Relaxed structures from a DFT study of the reaction Ta(NMe2)5 → Ta(NMe2)4* + NMe2* (dissociative adsorption) on bare α-quartz SiO2(0001), closed by siloxane bridges

They can include metastable forms, forms that only their symmetry keeps from distorting, and reference structures, such as a clean host or a free molecule. Many lattices were held, and may come from another functional. Learned potentials proposed many of the starting structures, and made any amorphous part.

A slab (10 C, 44 H, 5 N, 77 O, 35 Si and 1 Ta atoms), relaxed in r2SCAN+rVV10 with the first 56 atoms held:
172
Lattice="12.8783 0 0 -6.4392 11.153 0 0 0 30" pbc="T T F"
O 4.898 0.035 6
H 0.004 0.703 6.009
O 0.299 1.628 6
H 8.283 2.296 6.009
O 8.578 3.221 6
H 3.683 3.89 6.009
O 3.978 4.815 6
H -0.916 5.483 6.009
O -0.621 6.408 6
H 7.363 7.076 6.009
O 7.658 8.001 6
H 2.764 8.669 6.009
O 3.058 9.595 6
H -1.836 10.263 6.009
H 6.634 0.006 6.192
H 2.035 1.599 6.192
H 10.314 3.192 6.192
H 5.714 4.786 6.192
H 1.115 6.379 6.192
H -3.484 7.972 6.192
H 4.794 9.565 6.192
O 7.541 0.274 6.441
O 2.942 1.867 6.441
O -1.658 3.46 6.441
O 6.621 5.053 6.441
O 2.022 6.647 6.441
O -2.578 8.24 6.441
O 5.701 9.833 6.441
Si 4.106 0.968 7.098
Si -0.493 2.562 7.098
Si 7.786 4.155 7.098
Si 3.187 5.748 7.098
Si -1.413 7.341 7.098
Si 6.866 8.935 7.098
Si 2.267 10.528 7.098
O 9.677 0.513 7.697
O 5.077 2.107 7.697
O 0.478 3.7 7.697
O 8.757 5.293 7.697
O 4.157 6.887 7.697
O -0.442 8.48 7.697
O -5.042 10.073 7.697
O -0.869 1.538 8.291
O 7.41 3.131 8.291
O 2.81 4.724 8.291
O -1.789 6.317 8.291
O 6.49 7.911 8.291
O 1.891 9.504 8.291
O -2.709 11.097 8.291
Si 10.744 0.739 8.89
Si 6.144 2.333 8.89
Si 1.545 3.926 8.89
Si -3.054 5.519 8.89
Si 5.225 7.113 8.89
Si 0.625 8.706 8.89
Si -3.974 10.299 8.89
O 5.63 5.658 9.448
O 6.548 0.88 9.455
O 1.941 2.47 9.453
O 10.225 4.066 9.456
O 1.02 7.25 9.454
O -3.572 8.845 9.451
O 4.702 10.438 9.455
O 10.157 1.573 10.137
O 5.556 3.167 10.135
O 0.957 4.759 10.137
O -3.646 6.352 10.134
O 4.636 7.945 10.137
O 0.039 9.54 10.137
O -4.568 11.13 10.135
Si 1.858 1.479 10.716
Si 10.144 3.075 10.719
Si 5.546 4.67 10.713
Si 0.941 6.261 10.719
Si -3.655 7.854 10.715
Si 4.621 9.448 10.719
Si 0.027 11.043 10.719
O 5.152 0 11.667
O 7.708 0.248 11.691
O 0.547 1.587 11.669
O 3.104 1.833 11.683
O 8.829 3.178 11.666
O -1.491 3.433 11.69
O 4.229 4.783 11.656
O 6.789 5.027 11.684
O -0.37 6.362 11.672
O 2.185 6.626 11.686
O 7.909 7.962 11.663
O -2.407 8.21 11.68
O 3.309 9.554 11.67
O 5.865 9.809 11.689
Si 7.833 0.32 13.308
Si 0.509 1.434 13.295
Si 3.232 1.912 13.297
Si 8.785 3.028 13.292
Si -1.368 3.506 13.306
Si 4.188 4.624 13.281
Si 6.912 5.104 13.3
Si -0.412 6.213 13.298
Si 2.311 6.693 13.302
Si 7.868 7.809 13.289
Si -2.284 8.289 13.296
Si 3.268 9.4 13.296
Si 5.991 9.879 13.304
Si -1.33 10.997 13.293
O 8.862 1.478 13.715
O 4.268 3.07 13.685
O -0.339 4.663 13.718
O 7.946 6.258 13.706
O 3.345 7.847 13.707
O -1.252 9.444 13.702
O -5.854 11.034 13.71
O 7.436 3.685 13.85
O 2.835 5.269 13.841
O 6.516 8.458 13.848
O 3.762 0.499 13.855
O 6.379 0.601 13.941
O -0.838 2.09 13.858
O 1.781 2.192 13.936
O 10.056 3.786 13.934
O 5.455 5.388 13.924
O -1.76 6.873 13.855
O 0.859 6.97 13.94
O -3.739 8.573 13.922
O 1.921 10.056 13.858
O 4.538 10.157 13.94
H 5.658 3.085 15.888
H 8.49 4.644 16.119
H -3.118 5.878 16.152
H 3.535 6.272 16.194
H 4.901 7.403 16.168
H -5.193 9.061 16.222
H 4.597 4.35 16.541
H -4.14 7.726 16.722
C 5.286 3.551 16.812
C 9.249 5.106 16.751
C 4.125 6.974 16.806
H 7.673 2.536 16.862
H 10.008 4.341 16.99
H 3.435 7.78 17.108
C -4.819 8.494 17.088
H 5.65 9.48 17.24
H 4.722 2.773 17.353
N 6.387 4.054 17.617
H -4.243 9.208 17.7
C 7.32 2.955 17.82
N 6.961 7.915 17.841
N 8.647 5.648 17.946
N 4.703 6.31 17.952
H 3.098 4.927 18.161
C 6.024 8.984 18.151
Ta 6.67 5.95 18.343
H -2.652 7.032 18.289
H 6.826 2.131 18.358
H 8.19 3.273 18.395
C 3.664 5.674 18.742
H 5.166 8.61 18.711
C -3.217 6.237 18.803
H 6.522 9.762 18.751
H -2.485 5.476 19.118
H 2.936 6.42 19.099
H 4.09 5.168 19.612
H -3.667 6.672 19.698
N 6.648 5.834 20.313
H 7.096 3.78 20.373
H 6.211 7.868 20.621
C 6.888 4.61 21.051
C 6.361 6.95 21.191
H 6.014 4.339 21.662
H 7.746 4.722 21.731
H 5.454 6.762 21.786
H 7.189 7.12 21.896

A slab (10 C, 44 H, 5 N, 77 O, 35 Si and 1 Ta atoms), relaxed in r2SCAN+rVV10 with the first 56 atoms held:
172
Lattice="12.8783 0 0 -6.4392 11.153 0 0 0 30" pbc="T T F"
O 4.898 0.035 6
H 0.004 0.703 6.009
O 0.299 1.628 6
H 8.283 2.296 6.009
O 8.578 3.221 6
H 3.683 3.89 6.009
O 3.978 4.815 6
H -0.916 5.483 6.009
O -0.621 6.408 6
H 7.363 7.076 6.009
O 7.658 8.001 6
H 2.764 8.669 6.009
O 3.058 9.595 6
H -1.836 10.263 6.009
H 6.634 0.006 6.192
H 2.035 1.599 6.192
H 10.314 3.192 6.192
H 5.714 4.786 6.192
H 1.115 6.379 6.192
H -3.484 7.972 6.192
H 4.794 9.565 6.192
O 7.541 0.274 6.441
O 2.942 1.867 6.441
O -1.658 3.46 6.441
O 6.621 5.053 6.441
O 2.022 6.647 6.441
O -2.578 8.24 6.441
O 5.701 9.833 6.441
Si 4.106 0.968 7.098
Si -0.493 2.562 7.098
Si 7.786 4.155 7.098
Si 3.187 5.748 7.098
Si -1.413 7.341 7.098
Si 6.866 8.935 7.098
Si 2.267 10.528 7.098
O 9.677 0.513 7.697
O 5.077 2.107 7.697
O 0.478 3.7 7.697
O 8.757 5.293 7.697
O 4.157 6.887 7.697
O -0.442 8.48 7.697
O -5.042 10.073 7.697
O -0.869 1.538 8.291
O 7.41 3.131 8.291
O 2.81 4.724 8.291
O -1.789 6.317 8.291
O 6.49 7.911 8.291
O 1.891 9.504 8.291
O -2.709 11.097 8.291
Si 10.744 0.739 8.89
Si 6.144 2.333 8.89
Si 1.545 3.926 8.89
Si -3.054 5.519 8.89
Si 5.225 7.113 8.89
Si 0.625 8.706 8.89
Si -3.974 10.299 8.89
O 10.391 4.064 9.281
O 6.571 0.886 9.428
O 1.96 2.466 9.391
O 1.013 7.221 9.358
O 4.761 10.468 9.453
O -3.826 8.822 9.6
O 5.749 5.752 9.68
O 5.347 3.194 9.978
O 1.881 0.007 10.116
O 10.145 1.605 10.123
O 4.521 7.98 10.061
O 1.039 4.776 10.178
O -3.599 6.323 10.174
O 0.106 9.549 10.169
Si 10.272 3.146 10.581
Si 1.882 1.504 10.662
Si 0.933 6.311 10.674
Si 4.642 9.45 10.687
Si 0.068 11.073 10.704
Si 5.397 4.582 10.787
Si -3.697 7.79 10.872
O 8.967 3.598 11.418
O -1.335 3.425 11.54
O 3.975 5.012 11.48
O -0.437 6.423 11.545
O 5.19 0.076 11.634
O 7.739 0.383 11.646
O 0.569 1.635 11.597
O 3.125 1.88 11.618
O -2.392 8.405 11.628
O 5.967 9.647 11.602
O 2.074 6.919 11.659
O 3.367 9.726 11.655
O 6.277 4.142 12.101
O 8.134 7.484 12.123
Si 8.895 3.65 13.03
Si -1.188 3.57 13.145
Si 3.955 4.936 13.106
Si 7.852 0.742 13.219
Si 0.55 1.449 13.211
Si 3.231 2.055 13.217
Si -0.496 6.324 13.172
Si -2.259 8.476 13.243
Si 6.115 9.863 13.201
Si 2.146 7.029 13.274
Si 3.315 9.722 13.284
Si -1.275 11.132 13.26
O 8.555 2.14 13.492
O 4.065 3.376 13.528
O -0.197 4.776 13.547
O -5.73 11.046 13.549
O 8.003 4.829 13.626
O -1.865 6.968 13.711
O -1.163 9.579 13.677
O 3.855 0.707 13.834
O -0.776 2.146 13.78
O 10.284 3.987 13.755
Si 6.431 4.53 13.759
O 2.667 5.592 13.784
O 5.246 5.651 13.794
Si 8.02 7.825 13.771
O 3.112 8.2 13.775
O 4.704 10.297 13.845
O 6.394 0.796 13.894
O 1.78 2.239 13.885
O 0.663 7.227 13.854
O 6.567 8.518 13.902
O -3.645 8.927 13.91
O 2.181 10.661 13.904
O 8.107 6.911 15.07
N 6.342 3.661 15.228
H 8.446 3.549 15.551
H 2.51 0.025 15.824
H 4.864 2.242 15.802
H 4.293 3.924 15.762
H -1.41 5.454 15.801
H 5.776 7.248 15.818
H 9.737 5.148 15.898
C 7.51 3.228 15.993
C 5.147 3.287 15.98
H 6.566 10.798 15.99
H 7.532 2.136 16.102
C -2.292 5.554 16.446
H -0.647 7.77 16.362
H 5.256 5.729 16.54
H -2.791 10.034 16.529
N -4.823 9.512 16.738
C -3.768 10.506 16.674
C 5.603 6.742 16.767
N -2.531 6.938 16.789
H 5.956 9.356 16.818
C 6.739 10.114 16.829
H 5.363 3.392 17.048
H 7.462 3.671 16.996
Ta 8.475 7.615 16.994
C -1.321 7.607 17.217
H -2.104 4.932 17.34
H 4.788 7.262 17.297
N 6.797 6.726 17.6
H -3.732 11.104 17.599
H -1.549 8.574 17.67
H 6.638 10.704 17.754
H -0.765 7.015 17.962
H 6.207 4.995 18.656
C 6.538 6.028 18.841
N -3.885 7.883 18.95
H -2.536 6.28 19.154
H -5.236 9.473 19.255
H 5.732 6.522 19.406
H 7.429 5.995 19.466
C -3.012 7.054 19.755
C -4.59 8.805 19.823
H -2.225 7.65 20.246
H -3.88 9.417 20.401
H -3.571 6.555 20.564
H 7.662 8.27 20.556

A slab (10 C, 44 H, 5 N, 77 O, 35 Si and 1 Ta atoms), relaxed in r2SCAN+rVV10 with the first 56 atoms held:
172
Lattice="12.8783 0 0 -6.4392 11.153 0 0 0 30" pbc="T T F"
O 4.898 0.035 6
H 0.004 0.703 6.009
O 0.299 1.628 6
H 8.283 2.296 6.009
O 8.578 3.221 6
H 3.683 3.89 6.009
O 3.978 4.815 6
H -0.916 5.483 6.009
O -0.621 6.408 6
H 7.363 7.076 6.009
O 7.658 8.001 6
H 2.764 8.669 6.009
O 3.058 9.595 6
H -1.836 10.263 6.009
H 6.634 0.006 6.192
H 2.035 1.599 6.192
H 10.314 3.192 6.192
H 5.714 4.786 6.192
H 1.115 6.379 6.192
H -3.484 7.972 6.192
H 4.794 9.565 6.192
O 7.541 0.274 6.441
O 2.942 1.867 6.441
O -1.658 3.46 6.441
O 6.621 5.053 6.441
O 2.022 6.647 6.441
O -2.578 8.24 6.441
O 5.701 9.833 6.441
Si 4.106 0.968 7.098
Si -0.493 2.562 7.098
Si 7.786 4.155 7.098
Si 3.187 5.748 7.098
Si -1.413 7.341 7.098
Si 6.866 8.935 7.098
Si 2.267 10.528 7.098
O 9.677 0.513 7.697
O 5.077 2.107 7.697
O 0.478 3.7 7.697
O 8.757 5.293 7.697
O 4.157 6.887 7.697
O -0.442 8.48 7.697
O -5.042 10.073 7.697
O -0.869 1.538 8.291
O 7.41 3.131 8.291
O 2.81 4.724 8.291
O -1.789 6.317 8.291
O 6.49 7.911 8.291
O 1.891 9.504 8.291
O -2.709 11.097 8.291
Si 10.744 0.739 8.89
Si 6.144 2.333 8.89
Si 1.545 3.926 8.89
Si -3.054 5.519 8.89
Si 5.225 7.113 8.89
Si 0.625 8.706 8.89
Si -3.974 10.299 8.89
O 6.546 0.879 9.452
O 1.943 2.47 9.45
O 10.224 4.066 9.457
O 5.625 5.659 9.454
O 1.02 7.25 9.453
O -3.569 8.846 9.451
O 4.705 10.438 9.452
O 10.158 1.574 10.136
O 5.552 3.167 10.133
O 0.954 4.758 10.135
O -3.646 6.355 10.133
O 4.633 7.947 10.134
O 0.037 9.54 10.135
O -4.565 11.132 10.135
Si 1.86 1.482 10.715
Si 10.143 3.076 10.721
Si 5.542 4.668 10.717
Si 0.94 6.26 10.717
Si -3.655 7.856 10.715
Si 4.622 9.449 10.717
Si 0.024 11.042 10.716
O 7.706 0.248 11.687
O 0.545 1.585 11.663
O 3.104 1.844 11.682
O 8.83 3.176 11.67
O -1.492 3.437 11.691
O 4.23 4.775 11.668
O 6.787 5.021 11.687
O -0.37 6.363 11.671
O 2.186 6.619 11.683
O 7.909 7.97 11.66
O -2.411 8.207 11.686
O 3.308 9.56 11.664
O 5.865 9.806 11.687
O -1.293 11.148 11.661
Si 7.829 0.318 13.303
Si 0.505 1.432 13.289
Si 3.229 1.914 13.298
Si 8.787 3.024 13.295
Si -1.368 3.507 13.307
Si 4.19 4.619 13.293
Si 6.914 5.098 13.302
Si -0.41 6.212 13.297
Si 2.314 6.693 13.298
Si 7.869 7.808 13.285
Si -2.286 8.284 13.302
Si 3.267 9.402 13.289
Si 5.991 9.878 13.303
Si -1.336 10.993 13.286
O 8.862 1.472 13.712
O 4.265 3.066 13.704
O -0.334 4.661 13.715
O 7.951 6.255 13.689
O 3.348 7.849 13.694
O -1.254 9.442 13.702
O -5.855 11.034 13.706
O 3.75 0.49 13.84
O 2.84 5.275 13.848
O 6.52 8.459 13.849
O 6.373 0.6 13.928
O -0.842 2.087 13.852
O 1.775 2.194 13.927
O 7.437 3.678 13.852
O 10.056 3.785 13.939
O 5.461 5.376 13.938
O -1.758 6.869 13.857
O 0.862 6.971 13.937
O -3.741 8.567 13.931
O 1.917 10.052 13.851
O 4.537 10.158 13.935
H 5.143 7.478 15.939
H 1.893 4.068 16.047
H 4.81 1.493 16.111
H 6.149 2.655 16.13
H 3.743 6.407 16.116
H 8.172 4.974 16.168
H 3.001 2.792 16.587
H 6.999 6.253 16.553
C 4.369 7.131 16.643
C 5.592 1.944 16.745
C 2.321 3.57 16.931
H 3.748 8.009 16.893
H 6.272 1.122 17.029
C 7.672 5.514 16.987
H 1.675 6.081 17.228
H 8.271 2.995 17.376
H 1.481 3.088 17.459
H 8.468 6.046 17.535
N 3.008 4.518 17.788
N 6.953 4.597 17.849
N 4.936 6.532 17.826
N 5.027 2.59 17.905
H 6.502 7.967 17.963
H 3.462 1.163 18.115
C 2.085 5.59 18.127
C 7.857 3.53 18.247
Ta 4.972 4.57 18.36
C 5.711 7.502 18.574
C 4.264 1.645 18.698
H 1.225 5.191 18.689
H 2.574 6.351 18.738
H 8.715 3.942 18.802
H 7.351 2.803 18.885
H 5.066 8.317 18.94
H 4.915 0.841 19.078
H 6.192 7.038 19.44
H 3.8 2.137 19.556
N 4.945 4.61 20.34
H 2.855 4.441 20.512
H 7.03 4.788 20.558
C 3.739 4.532 21.145
C 6.13 4.72 21.171
H 3.771 3.661 21.818
H 6.229 3.848 21.836
H 3.626 5.429 21.773
H 6.08 5.616 21.809

A slab (10 C, 44 H, 5 N, 77 O, 35 Si and 1 Ta atoms), relaxed in r2SCAN+rVV10 with the first 56 atoms held:
172
Lattice="12.8783 0 0 -6.4392 11.153 0 0 0 30" pbc="T T F"
O 4.898 0.035 6
H 0.004 0.703 6.009
O 0.299 1.628 6
H 8.283 2.296 6.009
O 8.578 3.221 6
H 3.683 3.89 6.009
O 3.978 4.815 6
H -0.916 5.483 6.009
O -0.621 6.408 6
H 7.363 7.076 6.009
O 7.658 8.001 6
H 2.764 8.669 6.009
O 3.058 9.595 6
H -1.836 10.263 6.009
H 6.634 0.006 6.192
H 2.035 1.599 6.192
H 10.314 3.192 6.192
H 5.714 4.786 6.192
H 1.115 6.379 6.192
H -3.484 7.972 6.192
H 4.794 9.565 6.192
O 7.541 0.274 6.441
O 2.942 1.867 6.441
O -1.658 3.46 6.441
O 6.621 5.053 6.441
O 2.022 6.647 6.441
O -2.578 8.24 6.441
O 5.701 9.833 6.441
Si 4.106 0.968 7.098
Si -0.493 2.562 7.098
Si 7.786 4.155 7.098
Si 3.187 5.748 7.098
Si -1.413 7.341 7.098
Si 6.866 8.935 7.098
Si 2.267 10.528 7.098
O 9.677 0.513 7.697
O 5.077 2.107 7.697
O 0.478 3.7 7.697
O 8.757 5.293 7.697
O 4.157 6.887 7.697
O -0.442 8.48 7.697
O -5.042 10.073 7.697
O -0.869 1.538 8.291
O 7.41 3.131 8.291
O 2.81 4.724 8.291
O -1.789 6.317 8.291
O 6.49 7.911 8.291
O 1.891 9.504 8.291
O -2.709 11.097 8.291
Si 10.744 0.739 8.89
Si 6.144 2.333 8.89
Si 1.545 3.926 8.89
Si -3.054 5.519 8.89
Si 5.225 7.113 8.89
Si 0.625 8.706 8.89
Si -3.974 10.299 8.89
O 6.543 0.878 9.454
O 1.944 2.471 9.452
O 10.225 4.066 9.455
O 5.624 5.658 9.45
O 1.019 7.249 9.451
O -3.569 8.846 9.452
O 4.708 10.439 9.452
O 10.157 1.574 10.136
O 5.553 3.166 10.133
O 0.953 4.758 10.135
O -3.645 6.355 10.134
O 4.634 7.947 10.135
O 0.036 9.539 10.136
O -4.565 11.132 10.135
Si 1.86 1.481 10.716
Si 10.144 3.076 10.719
Si 5.541 4.668 10.714
Si 0.938 6.26 10.716
Si -3.655 7.856 10.716
Si 4.624 9.449 10.717
Si 0.021 11.041 10.718
O 7.704 0.248 11.688
O 0.546 1.584 11.663
O 3.105 1.84 11.684
O 8.829 3.178 11.665
O -1.492 3.436 11.69
O 4.228 4.775 11.663
O 6.785 5.026 11.682
O -0.372 6.363 11.67
O 2.185 6.623 11.679
O 7.908 7.97 11.662
O -2.412 8.209 11.688
O 3.309 9.564 11.663
O 5.866 9.804 11.689
O -1.293 11.146 11.666
Si 7.829 0.319 13.304
Si 0.505 1.432 13.289
Si 3.23 1.915 13.3
Si 8.785 3.024 13.29
Si -1.37 3.507 13.307
Si 4.189 4.621 13.289
Si 6.912 5.098 13.298
Si -0.411 6.213 13.296
Si 2.313 6.696 13.293
Si 7.868 7.807 13.287
Si -2.287 8.284 13.304
Si 3.268 9.404 13.287
Si 5.992 9.876 13.305
Si -1.335 10.994 13.292
O 8.862 1.474 13.71
O 4.265 3.069 13.704
O -0.336 4.661 13.715
O 7.952 6.252 13.688
O 3.348 7.85 13.69
O -1.258 9.443 13.708
O -5.854 11.034 13.708
O 7.431 3.674 13.842
O 2.839 5.278 13.841
O 3.756 0.497 13.852
O 6.375 0.6 13.933
O -0.842 2.087 13.852
O 1.775 2.194 13.927
O 10.053 3.786 13.936
O 5.459 5.382 13.931
O -1.758 6.869 13.857
O 0.862 6.973 13.933
O 6.52 8.457 13.854
O -3.742 8.565 13.934
O 1.918 10.053 13.851
O 4.538 10.157 13.936
H 1.912 4.173 15.959
H 7.888 4.93 16.119
H 4.651 7.557 16.076
H 5.108 1.513 16.267
H 6.619 6.156 16.344
H 3.142 2.959 16.353
H 3.29 6.456 16.37
H 6.421 2.683 16.494
C 2.359 3.59 16.779
C 3.951 7.184 16.842
C 7.374 5.562 16.862
C 5.774 1.974 17.014
H 1.562 2.934 17.17
H 3.347 8.047 17.169
H 8.142 6.248 17.261
H 6.398 1.161 17.422
H 1.378 5.914 17.544
H 8.297 3.272 17.779
N 2.897 4.446 17.813
H 6.248 7.985 17.803
H 3.435 1.216 17.915
N 6.78 4.759 17.905
N 4.657 6.578 17.949
N 5.015 2.636 18.052
C 1.848 5.302 18.333
C 7.796 3.923 18.516
Ta 4.822 4.618 18.465
C 5.565 7.544 18.546
C 4.085 1.698 18.661
H 1.047 4.699 18.79
H 8.58 4.541 18.982
H 5 8.375 18.997
H 2.235 5.984 19.093
H 4.633 0.895 19.179
H 7.367 3.279 19.286
H 6.173 7.08 19.327
H 3.445 2.2 19.391
N 4.771 4.666 20.45
H 3.913 6.583 20.589
H 5.622 2.759 20.718
C 4.248 5.77 21.235
C 5.256 3.6 21.309
H 3.397 5.448 21.854
H 5.018 6.168 21.913
H 4.455 3.23 21.968
H 6.076 3.953 21.952

A slab (10 C, 44 H, 5 N, 77 O, 35 Si and 1 Ta atoms), relaxed in r2SCAN+rVV10 with the first 56 atoms held:
172
Lattice="12.8783 0 0 -6.4392 11.153 0 0 0 30" pbc="T T F"
O 4.898 0.035 6
H 0.004 0.703 6.009
O 0.299 1.628 6
H 8.283 2.296 6.009
O 8.578 3.221 6
H 3.683 3.89 6.009
O 3.978 4.815 6
H -0.916 5.483 6.009
O -0.621 6.408 6
H 7.363 7.076 6.009
O 7.658 8.001 6
H 2.764 8.669 6.009
O 3.058 9.595 6
H -1.836 10.263 6.009
H 6.634 0.006 6.192
H 2.035 1.599 6.192
H 10.314 3.192 6.192
H 5.714 4.786 6.192
H 1.115 6.379 6.192
H -3.484 7.972 6.192
H 4.794 9.565 6.192
O 7.541 0.274 6.441
O 2.942 1.867 6.441
O -1.658 3.46 6.441
O 6.621 5.053 6.441
O 2.022 6.647 6.441
O -2.578 8.24 6.441
O 5.701 9.833 6.441
Si 4.106 0.968 7.098
Si -0.493 2.562 7.098
Si 7.786 4.155 7.098
Si 3.187 5.748 7.098
Si -1.413 7.341 7.098
Si 6.866 8.935 7.098
Si 2.267 10.528 7.098
O 9.677 0.513 7.697
O 5.077 2.107 7.697
O 0.478 3.7 7.697
O 8.757 5.293 7.697
O 4.157 6.887 7.697
O -0.442 8.48 7.697
O -5.042 10.073 7.697
O -0.869 1.538 8.291
O 7.41 3.131 8.291
O 2.81 4.724 8.291
O -1.789 6.317 8.291
O 6.49 7.911 8.291
O 1.891 9.504 8.291
O -2.709 11.097 8.291
Si 10.744 0.739 8.89
Si 6.144 2.333 8.89
Si 1.545 3.926 8.89
Si -3.054 5.519 8.89
Si 5.225 7.113 8.89
Si 0.625 8.706 8.89
Si -3.974 10.299 8.89
O 5.622 5.656 9.448
O -3.57 8.844 9.447
O 6.552 0.88 9.453
O 1.944 2.471 9.453
O 10.225 4.066 9.456
O 1.025 7.253 9.456
O 4.699 10.437 9.454
O 10.157 1.574 10.136
O 5.547 3.163 10.132
O 0.959 4.761 10.137
O -3.65 6.352 10.132
O 4.637 7.946 10.137
O 0.036 9.541 10.135
O -4.564 11.132 10.136
Si 1.862 1.481 10.717
Si 10.143 3.075 10.72
Si 5.538 4.666 10.711
Si 0.946 6.262 10.72
Si -3.657 7.855 10.709
Si 4.621 9.448 10.719
Si 0.026 11.043 10.717
O 5.15 0.003 11.661
O 7.707 0.244 11.691
O 0.549 1.591 11.667
O 3.106 1.839 11.687
O 8.829 3.177 11.668
O -1.492 3.435 11.689
O 4.223 4.772 11.658
O 6.786 5.017 11.675
O -0.367 6.363 11.67
O 2.189 6.623 11.691
O 7.908 7.972 11.655
O -2.408 8.204 11.675
O 3.31 9.55 11.672
O 5.864 9.815 11.686
Si 7.832 0.317 13.307
Si 0.509 1.438 13.292
Si 3.234 1.912 13.302
Si 8.785 3.027 13.294
Si -1.368 3.507 13.305
Si 4.187 4.62 13.284
Si 6.914 5.1 13.29
Si -0.409 6.212 13.296
Si 2.314 6.692 13.308
Si 7.869 7.811 13.28
Si -2.283 8.282 13.29
Si 3.27 9.398 13.299
Si 5.992 9.883 13.302
Si -1.331 10.995 13.286
O 8.861 1.476 13.713
O 4.269 3.068 13.702
O -0.335 4.661 13.714
O 7.949 6.257 13.681
O 3.347 7.847 13.715
O -1.248 9.439 13.687
O -5.853 11.038 13.706
O 6.524 8.465 13.844
O 3.76 0.492 13.851
O 6.376 0.596 13.937
O -0.84 2.089 13.855
O 1.781 2.193 13.936
O 7.436 3.684 13.85
O 10.056 3.786 13.935
O 2.84 5.272 13.851
O 5.458 5.385 13.915
O -1.758 6.869 13.851
O 0.86 6.971 13.94
O -3.736 8.568 13.918
O 1.921 10.054 13.858
O 4.54 10.158 13.94
H 5.41 7.159 15.829
H -4.333 10.27 15.862
H -3.688 6.569 16.055
H -2.229 9.179 16.175
H 8.794 4.859 16.309
H -2.409 5.412 16.469
H 6.039 4.938 16.552
C 9.422 5.694 16.665
C 5.486 7.476 16.878
H 5.69 8.549 16.896
C -4.508 10.18 16.942
H -5.584 10.168 17.124
C -2.448 8.998 17.237
H 4.493 7.318 17.333
H -4.094 11.082 17.421
H -1.995 8.046 17.52
N -3.882 8.978 17.468
C 6.203 5.322 17.572
N 6.53 6.733 17.561
H -1.958 9.803 17.808
H 7.001 4.739 18.035
H 5.272 5.127 18.133
N 9.213 5.967 18.075
H 9.118 3.901 18.505
Ta 8.078 7.596 18.562
H -2.181 4.639 18.792
C 9.613 4.822 18.861
H 4.979 7.522 19.442
N 6.658 8.777 19.431
H 4.596 9.26 19.398
H -1.979 7.278 19.656
H 6.508 10.864 19.726
C 5.289 8.503 19.802
H -4.724 10.208 19.837
H 9.351 4.962 19.91
C -5.772 10.005 20.068
N -3.945 7.436 20.398
C -2.516 7.301 20.606
H 5.163 8.518 20.898
H -2.26 6.381 21.157
H -2.132 8.146 21.199
H 7.006 9.955 21.164
H 7.172 7.508 21.546
C 8.246 7.362 21.671
H 8.4 6.383 22.155
H -4.257 8.123 22.373
